Simulation summary

reduced-density amorphous InGaZnO$_{4}$ (ρ = 5.53 g cm⁻³), O atom (bonded to 1 In, 1 Ga and 2 Zn; 2.74 Å from the defect) at two interstitial H from a split H2 (charge 0; as one H on metal and a hydroxyl; the metals nearest to either H are Zn at 1.6 Å, Ga at 2.4 Å, Zn at 2.5 Å, Ga at 2.6 Å and Zn at 2.7 Å) / HSE06 on r2SCAN geometries (remark: such values missed their lab check; a learned potential made the glass) / oxygen-17 quadrupolar coupling C_Q -3.39 MHz
B-doped silica glass with B/Si = 4/15 (simulated as Si$_{30}$B$_{8}$O$_{72}$), reaction B-O + H2 → B-H + H-O of one molecule with one B-O bond, 3 typical bonds, averaged / r2SCAN+rVV10 (remark: barely checked against measurements; the glass is a bond-switching model; probably about 0.2 eV too low, to judge by coupled cluster on molecules; at some sites the attacked bond doesn't fully break) / relative TS energy ΔE$_{TS}$ (w.r.t. the gas-phase reactant and guest-free glass) 2.05 eV / barrier height from the molecule's lowest-energy configuration adjacent to the bond 1.94 eV
HfZrO$_{4}$ (No. 7), oxygen divacancy (V$_{O}$–V$_{O}$), O sites coordinated by 2 Hf + 2 Zr (mean bond 2.19 Å) and by 2 Hf + 2 Zr (mean bond 2.19 Å), magnetic moment 1 μB for q = -1 and 0 μB for q = -2, q = -2 in its metastable geometry / DD-r2SCAN (remark: one charge is never the lowest (negative U)) / offset ΔQ of the potential energy curve minima for charge states -1 and -2 2.03 amu^½ Å / largest atomic displacement between the -1 and -2 charge states 0.13 Å
180° (010) wall between ferroelectric domains of Pca21 orthorhombic Hf$_{0.875}$Ti$_{0.125}$O$_{2}$, phase flip of the tetragonal pattern, polar layers coincident across the wall, Pbca-like local stacking, a single random decoration of 168 lattice sites / HSE06 on r2SCAN+rVV10 geometries (remark: not checked against measurements) / σ$_{DW}$ -2 mJ/m²
α-Al$_{2}$O$_{3}$(0001) surface without adsorbates, band of the antisymmetric N-C stretch of CH3 bonded to N (the higher in wavenumber of 2 such; one mode per cell) at the reacting site after the step SiMe2(NMe2)2 → SiMe2(NMe2)* + NMe2*, cell area 1.4 nm² / rev-vdW-DF2 (remark: such values missed their lab check in r2SCAN+rVV10; other bonds also changed, which the equation doesn't show; the product may have lower forms) / band position (harmonic approximation) 1165 cm⁻¹
Si dangling bond (backed by one Ge, one O and one Si) with added Cl near the interface of SiO2 on Si0.5Ge0.5(001) strained to Si, distance from interface 2 into the Si$_{0.5}$Ge$_{0.5}$: 0.7 Å / HSE06 (remark: one site in one model; the site was built around H, so may be tight; a lower structure may be missing; not checked against measurements) / defect passivation energy with a reservoir of Cl$_{2}$ molecules and a mid-gap Fermi level in Si$_{0.5}$Ge$_{0.5}$ (negative for an exothermic reaction) -1.33 eV / ΔE$_{pass}$ for HCl → 1/2 H$_{2}$ passivation (exothermic < 0), E$_{F}$ at midgap of Si$_{0.5}$Ge$_{0.5}$ -0.35 eV
amorphous In-Ga-Zn oxide (In:Ga:Zn = 1:4:1), O atom (bonded to 1 Ga and 2 Zn; 3.02 Å from the defect) at an O vacancy (charge +2; the missing O was bonded to 1 In, 1 Ga and 1 Zn; nearest metals Ga at 2.4 Å, Zn at 2.6 Å, In at 2.6 Å, Ga at 2.8 Å and Ga at 2.9 Å) / HSE06 on r2SCAN geometries (remark: such values missed their lab check; a learned potential made the glass; the sign means little, as η is near 1) / oxygen-17 quadrupolar coupling C_Q -4.99 MHz
alpha-quartz GeO2 (P3121), P on Ge's site next to a vacancy of Ge, charge -1 / r²SCAN / Bader charge of one O atom 4.0 Å from the defect center -1.42 e / Bader charge of one O atom 4.1 Å from the defect center -1.25 e / Bader charge of one Ge atom 4.1 Å from the defect center 2.56 e / Bader charge of one Ge atom 4.6 Å from the defect center 2.53 e / Bader charge of one O atom 4.7 Å from the defect center -1.28 e / Bader charge of one Ge atom 5.0 Å from the defect center 2.52 e
near-interface V_Si-2H complex at SiO$_{2}$ on Si$_{0.75}$Ge$_{0.25}$(001) coherently strained to Si, distance from interface 1 into the Si$_{0.75}$Ge$_{0.25}$: 3.5 Å / TASK (remark: one site in one model; the same calculation in HSE06 missed its lab check) / (0/-1) charge transition level above the VBM of Si$_{0.75}$Ge$_{0.25}$ 0.42 eV / (-1/-2) charge transition level above the VBM of Si$_{0.75}$Ge$_{0.25}$ 0.83 eV
fourth transition state (TS4) of H$_{3}$PO$_{4}$ attack on the Zr-O bond of the ZrO$_{2}$ model cluster ZrF$_{3}$-OZr(OH)$_{3}$ in water, 3 further explicit waters, etchant at 1 mol/L, a path on which the metal first binds the new group; at this point: Zr-O breaks / B3LYP-D4/C-PCM / r(Zr–O_leaving) 2.957 Å / magnitude of the imaginary wavenumber 102 cm⁻¹
the reaction Rh(acac)(cod)* → Rh(cod)* + acac* on Rh(211) precovered with 5.6 CH3 per nm², 1.78 nm² cell, acac: acetylacetonate, cod: 1,5-cyclooctadiene / r2SCAN+rVV10//rev-vdW-DF2 (remark: the same calculation in rev-vdW-DF2 missed its lab check on clean surfaces' barriers; the barrier may be too high, as the path starts above the reactants' lowest state; the clean surface was searched harder than the layer; DFT didn't follow the whole path; the slab's lower magnetic state isn't used) / TS energy shift, covered minus clean surface, gas-referenced 2.81 eV
MgO:Zn (rock salt, 1 Zn_Mg in 16 f.u.), stress-free, space group Im-3m / PBEsol (remark: not checked against measurements) / lowest Γ-point optical phonon frequency (32-atom cell, no LO-TO splitting) 171 cm⁻¹ / highest Γ-point optical phonon frequency (32-atom cell, without LO-TO splitting) 578 cm⁻¹
Ga$_{7}$AlAs$_{8}$ (No. 216), Ru-on-Al substitution (Ru$_{Al}$), alloy with ordered site occupancies, growth conditions best suited to forming the defect, μ_Ru − μ_Ru(elemental) = -0.6 eV, μ_Al − μ_Al(elemental) = -0.88 eV / r2SCAN with HSE06 band edges (remark: the defect may not keep this charge in a larger cell; not checked against measurements) / E$_{form}$ at the VBM (q = -2) 5.25 eV / E$_{form}$ at the VBM (q = -3) 7.26 eV
the reaction Ru(acac)2(CO)2* → Ru(CH3C(O)CHC(CH2)O)(acac)(CO)2* + H* on Ru(10-15) precovered with 5.9 CO per nm², 1.69 nm² cell, acac: acetylacetonate / r2SCAN+rVV10//rev-vdW-DF2 (remark: the same calculation in rev-vdW-DF2 missed its lab check on clean surfaces' barriers; it binds differently on the clean surface) / TS energy shift, covered minus clean surface, gas-referenced 0.84 eV
In$_{2}$O$_{3}$ in the amorphous state, O atom (bonded to 4 In at 2.10 to 2.18 Å), defect-free, melt-quenched sample 6 / LAK on r2SCAN geometries (remark: such values missed their lab check; a learned potential made the glass) / oxygen-17 quadrupolar coupling C_Q 2.14 MHz
TDMAZ precursor adsorbed on clean Ti(0001), adsorbed without dissociation, 0.84/nm² / vdW-DF2 (remark: the same calculation in r2SCAN+rVV10 missed its lab check; may include a change of the slab's magnetic state; at best metastable, as a reacted form is lower in r2SCAN+rVV10) / ΔE$_{ads}$ (negative means binding) -2.54 eV
monoclinic P21/c ZrO$_{2}$ with 6.25% cation-site Na doping and 4.69% of O sites vacant for charge compensation, zero pressure, one Zr$_{30}$Na$_{2}$O$_{61}$ SQS / r2SCAN+rVV10 (remark: not checked against measurements) / total energy relative to the ferroelectric orthorhombic phase (Pca21) -40.1 meV per formula unit
amorphous In-Ga-Zn oxide (In:Ga:Zn = 1:3:6), Zn atom (bonded to 4 O; 3.13 Å from the defect) at an O vacancy (charge +2; the missing O was bonded to 3 In and 1 Zn; nearest metals Zn at 2.4 Å, In at 2.4 Å, In at 2.5 Å, In at 2.7 Å and In at 2.9 Å) / HSE06 on r2SCAN geometries (remark: such values missed their lab check; a learned potential made the glass; includes a lasting rearrangement of the glass) / ⁶⁷Zn quadrupole coupling constant (C_Q) 26.3 MHz
O-decorated •Si≡Si_3 center in the near-interface region of a Si$_{2}$N$_{2}$O/Si(001) stack, in the silicon, 1.0 Å away from interface 2 / r²SCAN (remark: one site in one model; the site was built around H, so may be tight; a lower structure may be missing; the passivant also bonds to other atoms; not checked against measurements) / passivation energy relative to O$_{2}$ molecules (negative if exothermic) with the Fermi level at Si midgap -3.90 eV / ΔE$_{pass}$ for H$_{2}$O → H$_{2}$ passivation (exothermic < 0), E$_{F}$ at midgap of Si -1.42 eV
zinc-blende BAs, Ti$_{i}$ diffusion, path: the lowest for long-range travel, charge 0 / r²SCAN (remark: a doubtful electronic state; not checked against measurements) / activation barrier for hopping 2.89 eV / migration volume (positive if pressure raises the barrier) 7.4 Å3 / biaxial strain sensitivity of the activation energy for migration, (001) plane, tension positive, signed minimum over orientations -134 meV/% / dE_m/dε for in-plane biaxial strain, (001) plane (ε > 0 in tension, max. over orientations) -75 meV/% / minimum strain derivative of the migration barrier over orientations, uniaxial stress along [110] (tensile strain positive) -173 meV/% / upper limit over orientations of the slope of hopping barrier versus tensile strain, uniaxial loading along [110] 78 meV/%
atomic Al adsorbed on Al/Ni-terminated NiAl(110) precovered with 5.3 Al(CH3) per nm², surface cell area 0.94 nm² / rev-vdW-DF2 / Bader charge on the adsorbate (net) 0.58 e / change in surface work function after adsorption 0.08 eV / top harmonic vibrational frequency of the adsorbed species 234 cm⁻¹
substitutional Ru on Si sites at the (011) twin boundary of MnP-type NiSi, A = 0.66 nm² per solute / PBEsol (remark: not checked against measurements; may depend strongly on the coverage) / Rice-Wang change in work of separation per solute atom, solute at its most stable site on either fracture surface (negative if embrittling) -0.37 eV
4H-SiC (No. 186), Mg–Mg complex (Mg$_{Si}$–Mg$_{Si}$), 4H polytype, charge +1, spin 5/2, on the hexagonal site of Si and the quasi-cubic site of Si, about Cs symmetry, nucleus: Si with 4 C at 1.84 to 1.88 Å, 3.89 Å from the atom with the most spin, mean of 2 alike / PBEsol on HSE06 geometries (remark: not a gapped ground state in this method) / site spin magnetisation (Voronoi-cell integration) 0.016 electrons
amorphous In-Ga oxide (In:Ga = 2:1), O atom (bonded to 3 In and 1 Ga; 3.24 Å from the defect) at an O vacancy (charge 0; the missing O was bonded to 2 In and 2 Ga; nearest metals In at 1.7 Å, Ga at 1.7 Å, In at 2.1 Å, Ga at 2.9 Å and Ga at 3.6 Å) / r²SCAN (remark: not checked against measurements; a learned potential made the glass; includes a lasting rearrangement of the glass; with the core hole its sign may differ) / O 1s binding energy shift without final-state effects, relative to the O average in the defect-free film 0.10 eV / O 1s binding energy shift in the initial-state approximation, relative to the same atom without the defect 0.16 eV
Ge$_{4}$SeS$_{3}$ (No. 2), Y-on-Ge substitution (Y$_{Ge}$), atomically ordered alloy, substitution at the 2i Wyckoff site, 3 neighbouring S atoms, average site–S distance 2.44 Å / DD-RSH-CAM / closest yttrium–sulfur distance, charge state +1 2.71 Å / magnitude of the Y displacement from its lattice site for defect charge +1 0.45 Å
hydroxylated monoclinic HfO$_{2}$($\bar{1}$11) with 2.3 terminal and 2.3 bridging OH/nm², reaction O-H* + Sb(NMe2)3 → O-Sb(NMe2)2* + HNMe2 (first ligand exchange), 1.31 nm² surface cell / rev-vdW-DF2//r2SCAN+rVV10 (remark: r2SCAN+rVV10 missed its lab check on barriers; the barrier may be largely the molecule's release from another site) / activation energy with respect to the adsorbed reactant 0.29 eV / transition state energy with respect to the isolated reactants -1.19 eV / reverse activation barrier measured from the adsorbed final state 0.48 eV / energetic span of the reaction path, desorption included (largest rise from any state to a later one) 0.29 eV
wurtzite ZnO(10$\bar{1}$0) fluorinated to 11.9 F/nm², surface O atom (bonded to O and 2 Zn; 2.2 Å below the adsorbate-free surface's top heavy atom; one of 2 alike) beside reacted F2 (split into 2 × F (on Zn)), adsorbed at a surface density of 0.75 × 10¹⁴ per cm² / PBEsol ΔSCF on r2SCAN+rVV10 geometries (remark: its lab check passed, but had no case like this; the surface is metastable, as it has a lower form; other products may be lower; less sure, as electrons probably drifted into a level that the hole pulls down) / BE(O 1s) relative to E$_{vac}$ of the surface prior to adsorption (single-line experimental calibration) 538.56 eV / binding energy offset of the oxygen 1s photoemission peak from the substrate's own peak 1.37 eV
bare Mo(110) surface, band of the wag of H bonded to Mo and Si (mixed with the motion of the slab's own bonds; one mode per cell) at the reacting site after the step Si2H6 → SiH3* + SiH3*, cell area 1.1 nm² / r2SCAN+rVV10 (remark: the product may have lower forms) / relative contribution of the named vibration to the band 73 %
a-In-Al-Zn-O (In:Al:Zn = 3:1:2) containing an H_i defect, 154-atom supercell, sample 2, E$_{F}$ at the CBM, referenced to ½H$_{2}$ / DD-PBE0 (remark: a learned potential made the glass; not checked against measurements; includes a lasting rearrangement of the glass) / formation energy of a hydroxyl with two nearby trapped electrons at the most stable site in charge state -1 -0.58 eV
AlP (No. 216), under [111] uniaxial tensile stress / HSE06 on r2SCAN geometries (remark: the same calculation in r2SCAN missed its lab check) / ideal tensile strength (ITS) estimate at the critical strain from r2SCAN 18.4 GPa
near-interfacial N_Si defect with H incorporated in Si$_{3}$N$_{4}$-on-Si(001), in the silicon, 2.1 Å away from interface 1 / r²SCAN (remark: one site in one model; includes a wider rearrangement of the stack; not checked against measurements) / passivation energy relative to H$_{2}$ molecules (negative if exothermic) with the Fermi level at Si midgap -1.16 eV
bare hex-La$_{2}$O$_{3}$(0001), ordered monolayer of the phosphonic acid C6H7O3P (R-PO(OH)2 → RPO3H* + H*, R = phenyl, H* on a surface anion), 4.99 molecules/nm², 2 per cell / BEEF-vdW on rev-vdW-DF2 geometries (remark: this kind of calculation missed its lab check; such changes were mostly too negative; protons moved, so the layer isn't quite the equation's product; includes a rearrangement of the surface) / coating-induced work function change Δφ from the vacuum level shift under flat-band conditions -0.30 eV